Simulation summary

* (110)-oriented tetragonal Ir₃PtP₂ surface (I4₁md): PBEsol workfunction 5.24 eV
* (010)-oriented orthorhombic MgNiIr₅CdB₂ surface (Cmmm), ISPIN = 1: r2SCAN+U workfunction 5.04 eV
* (101)-oriented tetragonal Pd₂AuIn surface (P4/mmm): r2SCAN workfunction 4.50 eV
* (311)-oriented cubic YPd₂ surface (Fd-3m): r2SCAN workfunction 3.71 eV
* (10-11)-oriented hexagonal PmAl₃ surface (P6₃/mmc): r2SCAN workfunction 4.00 eV
* Zr2TiC3 (C2/m), (131) surface: r2SCAN workfunction 4.15 eV
* TiSb2 (I4/mcm), (112) surface: r2SCAN workfunction 4.48 eV
* (102)-oriented monoclinic Y₂Hf₇N₁₀ surface (C2/m): r2SCAN workfunction 2.53 eV
* (001)-oriented tetragonal Y₂Pd surface (I4/mmm): r2SCAN workfunction 3.40 eV
* Ti2S3 (P63/mmc), (0001) surface: r2SCAN+rVV10 workfunction 5.59 eV
* (010)-oriented orthorhombic CaLaGe₃ surface (Cmcm): PBEsol workfunction 2.42 eV
* (30-1)-oriented monoclinic K₇Sc₈SbSe₁₈ surface (C2/m): r2SCAN+rVV10 workfunction 4.92 eV
* (201)-oriented orthorhombic CaLaN₃ surface (Cmcm): r2SCAN workfunction 2.39 eV
* (203)-oriented tetragonal Ba₂ScInSnO₃ surface (P4/nmm): r2SCAN workfunction 2.59 eV
* (101)-oriented tetragonal ReGeSb surface (P4/nmm): PBEsol workfunction 4.63 eV
* (10-13)-oriented trigonal MgHf₂N₃ surface (P-3m1): r2SCAN workfunction 2.86 eV
* Zr30BeIn4CBi18 (P31m), (10-10) surface: r2SCAN workfunction 4.01 eV
* B2 ScIr (Pm-3m), (210) surface: r2SCAN workfunction 3.58 eV
* (11-20)-oriented trigonal Ti₉O₂N₄ surface (P-3c1): r2SCAN workfunction 3.48 eV
* Ir2Ge5 (C2/c), (20-1) surface: r2SCAN workfunction 4.58 eV
* (001)-oriented tetragonal TiV₂Mn₂ surface (I4/mmm): r2SCAN workfunction 3.37 eV
* (010)-oriented orthorhombic ThNi₃ surface (Cmcm), ISPIN = 1: r2SCAN+rVV10 workfunction 2.88 eV
* (111)-oriented orthorhombic Zn₄In surface (Cmcm): r2SCAN workfunction 4.11 eV
* (001)-oriented tetragonal Rb₂Cu₃O₄ surface (I4/mmm): r2SCAN+U+rVV10 workfunction 1.27 eV